Formula & Space group & System & Functional & Remark & Result \\
\hline
CdBe4S3Se2 & R3m & neutral Be-on-S antisite (site 1 of 3), 40-atom cell & r2SCAN+D3(BJ)-ATM & doubtful & total magnetization of the cell 2 Bohr magnetons \\
β-Si3N4 & P63/m & Bi substituting for Si, 1 in 12 & r2SCAN+rVV10 & doubtful & total magnetization of the cell 0.500 Bohr magnetons; largest atomic spin magnetic moment 0.103 Bohr magnetons \\
A-type lanthanum oxide & - & neutral La self-interstitial, 30-site supercell & PBEsol & doubtful: the moment doesn't fit the electron count, so bands are partly filled on this k-mesh & total magnetization of the cell 0.585 Bohr magnetons; largest atomic spin magnetic moment 0.051 Bohr magnetons \\
N3 P1 Ti1 & Amm2, no. 38 & neutral P vacancy defect, 30-site supercell & PBE & - & total magnetization of the cell 1 Bohr magnetons; largest atomic spin magnetic moment 0.349 Bohr magnetons \\
monoclinic ZrO2 & P21/c & Nb substituting for Zr, 1 in 8 & PBEsol & - & total magnetization of the cell 0.999 Bohr magnetons; largest atomic spin magnetic moment 0.589 Bohr magnetons \\
zinc-blende magnesium selenide & - & I atom occupying a Se lattice site, x_I = 12.5% & MS2 & - & total magnetization of the cell 0.980 Bohr magnetons; largest atomic spin magnetic moment 0.018 Bohr magnetons \\
BeCdSi2P4 & I-4 & neutral Cd vacancy, 32-atom cell & WC & doubtful & total magnetization of the cell 0.183 Bohr magnetons; largest atomic spin magnetic moment 0.017 Bohr magnetons \\
LaBN2 & P-1 & neutral B interstitial, 24-atom cell & r²SCAN & - & total magnetization of the cell 1 Bohr magnetons; largest atomic spin magnetic moment 0.083 Bohr magnetons \\
ordered Ge0.5Si2.5N4 & Pm, no. 6 & neutral Si vacancy defect (site 4 of 5), 28-site supercell & PBEsol & doubtful: the cell isn't fully relaxed & total magnetization of the cell 3.75 Bohr magnetons; largest atomic spin magnetic moment 0.625 Bohr magnetons \\
ordered Mg0.4Zn0.6O & Imm2, no. 44 & neutral Zn vacancy defect (site 1 of 2), 30-site supercell & PBEsol+D3(BJ) & - & total magnetization of the cell 2 Bohr magnetons; largest atomic spin magnetic moment 0.337 Bohr magnetons \\
In3ScAl2N6 & P31m & Hg substituting for In, 1 in 9 & PBE & - & total magnetization of the cell 0.999 Bohr magnetons; largest atomic spin magnetic moment 0.177 Bohr magnetons \\
cubic calcium titanate & Pm-3m, no. 221 & neutral Ti antisite on the Ca site, 40-site supercell & PBE & doubtful & total magnetization of the cell 1.996 Bohr magnetons \\
zinc indium aluminum oxide Zn2InAl3O8 & Cm, no. 8 & Li atom occupying a Zn lattice site (site 2 of 2), 1 in every 4 substituted & PBE & - & total magnetization of the cell 1 Bohr magnetons; largest atomic spin magnetic moment 0.158 Bohr magnetons \\
Cd2 S1 Se2 Zn1 & Cm, no. 8 & Cu atom occupying a Zn lattice site (next to 1 S and 3 Se), x_Cu = 16.7% & r²SCAN & doubtful: the moment doesn't fit the electron count, so bands are partly filled on this k-mesh & total magnetization of the cell 0.825 Bohr magnetons; largest atomic spin magnetic moment 0.300 Bohr magnetons \\
Bi2 Sb4 Se3 Te6 & - & Sn atom occupying a Sb lattice site (site 1 of 2) in a sheet, x_Sn = 12.5% & PBE & doubtful & total magnetization of the cell 0.279 Bohr magnetons; largest atomic spin magnetic moment 0.033 Bohr magnetons \\
ordered GaSe0.75S0.25 & P3m1, no. 156 & neutral Ga antisite on the Se site (site 1 of 3), 32-site supercell & HSE06 & doubtful & total magnetization of the cell 0.000 Bohr magnetons; largest atomic spin magnetic moment 0.000 Bohr magnetons \\
lithium potassium silver fluoride Li2KAgF4 & I-4, no. 82 & Hg atom occupying a K lattice site, 1 in every 4 substituted & WC & doubtful & total magnetization of the cell 0.480 Bohr magnetons; largest atomic spin magnetic moment 0.148 Bohr magnetons \\
ordered Ta1.5Nb0.5O5 & Amm2, no. 38 & neutral Ta vacancy defect (site 2 of 3), 28-site supercell & PBEsol & - & total magnetization of the cell 5 Bohr magnetons \\
S5 Se1 Sn2 Zr1 & P3m1, no. 156 & As atom occupying a S lattice site (site 2 of 5), x_As = 2.86% & PBE+D3(BJ) & - & total magnetization of the cell 1 Bohr magnetons; largest atomic spin magnetic moment 0.246 Bohr magnetons \\
aluminum antimonide & Cmc21, no. 36 & Pb atom occupying an Al lattice site, +1.2% biaxial strain in the (11-20) plane, 1/16 doping & PBE & doubtful & total magnetization of the cell 0.176 Bohr magnetons; largest atomic spin magnetic moment 0.013 Bohr magnetons \\
yttrium niobate & P2/c, no. 13 & Ca atom occupying an Y lattice site, 1 in every 4 substituted & PBEsol & doubtful & total magnetization of the cell 0.002 Bohr magnetons; largest atomic spin magnetic moment 0.000 Bohr magnetons \\
ZnSiO3 & R32 & neutral Si vacancy, 40-atom cell & PBE & doubtful: the moment doesn't fit the electron count, so bands are partly filled on this k-mesh & total magnetization of the cell 1.89 Bohr magnetons; largest atomic spin magnetic moment 0.252 Bohr magnetons \\
lithium hydride & Fm-3m, no. 225 & Ni atom occupying a Li lattice site, x_Ni = 6.25% & r²SCAN & - & total magnetization of the cell 1 Bohr magnetons; largest atomic spin magnetic moment 0.773 Bohr magnetons \\
beryllium chloride & C2/c, no. 15 & O atom occupying a Cl lattice site, 1 in every 20 substituted & r2SCAN+D3(BJ) & - & total magnetization of the cell 1 Bohr magnetons; largest atomic spin magnetic moment 0.689 Bohr magnetons \\